| Compound | Space group | System | Functional | Remark | Transverse orbital magnetoresistance Δρ/ρ (averaged over three axes, with field times mean free path at 100 T nm) [%] | Transverse orbital magnetoresistance Δρ/ρ (averaged over three axes, with field times mean free path at 1000 T nm) [%] | Longitudinal orbital magnetoresistance Δρ/ρ (averaged over three axes, with field times mean free path at 100 T nm) [%] | Longitudinal orbital magnetoresistance Δρ/ρ (averaged over three axes, with field times mean free path at 1000 T nm) [%] |
|---|---|---|---|---|---|---|---|---|
| orthorhombic Pd2Sn | - | relaxed using the r2SCAN functional, b the shortest axis and c the longest | PBEsol + Boltzmann transport with a constant mean free path | not checked against measurements | 2.0 | 37 | 1.4 | 24 |
| La2Ru3Ge5 | Ibam | after r2SCAN structural relaxation, unit cell with c < a < b | LAK + Boltzmann transport with a constant mean free path | not checked against measurements | 6.5 | 160 | 2.9 | 30 |
| ScRhGe | P-62m | crystal structure from r2SCAN | HSE06 + Boltzmann transport with a constant mean free path | not checked against measurements | 1.1 | 45 | 0.64 | 17 |
| BaAg2 | P6/mmm | crystal structure from r2SCAN | HSE06 + Boltzmann transport with a constant mean free path | not checked against measurements | 1.2 | 43 | 0.76 | 13 |
| CsCl-type RuSi | - | crystal structure from r2SCAN | r2SCAN + spin-orbit coupling + Boltzmann transport with a constant mean free path | not checked against measurements | 2.9 | 58 | 2.1 | 28 |
| La2Al3Ge4 | Cmce | r²SCAN meta-GGA geometry, axes labelled b, c, a from longest to shortest | LAK + Boltzmann transport with a constant mean free path | not checked against measurements | 2.8 | 58 | 1.4 | 22 |
| MgIn3 | Pm-3m | crystal structure from r2SCAN | r2SCAN + spin-orbit coupling + Boltzmann transport with a constant mean free path | not checked against measurements | 1.5 | 41 | 0.68 | 13 |
| Heusler LuCu2In | - | crystal structure from r2SCAN | PBEsol + Boltzmann transport with a constant mean free path | not checked against measurements | 1.4 | 47 | 0.83 | 15 |
| MgRh6P4 | P-6m2 | crystal structure from r2SCAN | PBEsol + Boltzmann transport with a constant mean free path | not checked against measurements | 2.8 | 75 | 1.5 | 23 |
| SrNi4Sn2 | I4/mcm | crystal structure from r2SCAN | r2SCAN + Boltzmann transport with a constant mean free path | not checked against measurements | 3.6 | 56 | 1.7 | 26 |
| KAu3Sn3 | Pmmn | r2SCAN structure, axes a < b < c | HSE06 + Boltzmann transport with a constant mean free path | not checked against measurements | 3.0 | 64 | 1.6 | 28 |
| Hf2Au | I4/mmm | crystal structure from r2SCAN | LAK + Boltzmann transport with a constant mean free path | not checked against measurements | 0.76 | 25 | 0.53 | 14 |
| CaNi2Ge2 | I4/mmm | crystal structure from r2SCAN | PBEsol + Boltzmann transport with a constant mean free path | not checked against measurements | 1.1 | 33 | 0.65 | 16 |
| LuNiGe3 | Cmmm | r2SCAN structure, axes c < a < b | r2SCAN + Boltzmann transport with a constant mean free path | not checked against measurements | 2.4 | 63 | 0.87 | 15 |
| Nb4V2Si5 | Ibam | after r2SCAN structural relaxation, unit cell with c < a < b | PBEsol + Boltzmann transport with a constant mean free path | not checked against measurements | 5.3 | 100 | 2.5 | 29 |
| Ca2Ir2Si | C2/c | r2SCAN structure, axes b < c < a | PBEsol + Boltzmann transport with a constant mean free path | not checked against measurements | 1.7 | 47 | 0.92 | 25 |